Computed values

PtNiSi (space group P4/nmm) / PBEsol+DMFT / largest long-lived d-shell local moment in the paramagnetic state 0.000 μ_B / max. d-shell μ_inst 0.949 μ_B / quasiparticle mass enhancement 1/Z 1.083
Ba2SrRuO6 (space group R-3, no. 148) / PBEsol+DMFT (remark: not the ground state) / largest long-lived d-shell local moment in the paramagnetic state 1.454 μ_B / max. d-shell μ_inst 2.105 μ_B / quasiparticle mass enhancement 1/Z 2.213
ZrNbRe2 (space group P4/mmm) / PBEsol+DMFT / largest long-lived d-shell local moment in the paramagnetic state 0.000 μ_B / max. d-shell μ_inst 1.689 μ_B / quasiparticle mass enhancement 1/Z 1.009
TaPd (space group P4/mmm, no. 123) / PBEsol+DMFT / largest long-lived d-shell local moment in the paramagnetic state 0.019 μ_B / max. d-shell μ_inst 0.825 μ_B / quasiparticle mass enhancement 1/Z 1.012
VCo3Al2 (space group P4/mmm, no. 123), +1.2% uniaxial strain along [001] / PBEsol+DMFT / largest long-lived d-shell local moment in the paramagnetic state 0.445 μ_B / max. d-shell μ_inst 1.889 μ_B / quasiparticle mass enhancement 1/Z 1.627
LiVI3 (space group P63/mmc, no. 194) / PBEsol+DMFT (remark: not the ground state) / largest long-lived d-shell local moment in the paramagnetic state 3.001 μ_B / max. d-shell μ_inst 3.093 μ_B
Ni5Ag (space group P4/mmm, no. 123), on the lattice of Ni5Cu / PBEsol+DMFT / largest long-lived d-shell local moment in the paramagnetic state 0.300 μ_B / max. d-shell μ_inst 1.034 μ_B / quasiparticle mass enhancement 1/Z 2.157
Sr2IrNi (space group R3m) / PBEsol+DMFT / largest long-lived d-shell local moment in the paramagnetic state 0.212 μ_B / max. d-shell μ_inst 1.006 μ_B / quasiparticle mass enhancement 1/Z 1.312